Calculated properties

| formula | case | theory | largest F-Ta-Si angle [degrees] |
|---|---|---|---|
| gaseous Ta(SiH3)F4⁻ | doublet, anion of: tetrafluoro(silyl)tantalum | ωB97X-D3(BJ) | 107 |